Calculated properties

We ran r2SCAN molecular dynamics on the recoil ejection of Br from the surface of Br-modified Cu(110) (8.4 Br nm⁻² added to the bare surface) (kick along the outward normal to the Br atom, which has 2 Br-Cu bonds to the surface and is outermost, 0.72 nm² cell at 0 K, one trajectory after a recoil of 3.423 eV) (remark: may be off, as the trajectory didn't conserve energy well) and found that its vertical rise Δz of Br at 21.04 fs is 0.59 Å, its vertical rise Δz of Br at 38.76 fs is 1.03 Å, its vertical rise Δz of Br at 63.13 fs is 1.56 Å, its vertical rise Δz of Br at 86.88 fs is 2.01 Å, its vertical rise Δz of Br at 120.6 fs is 2.54 Å and its vertical rise Δz of Br at 156.47 fs is 3.01 Å.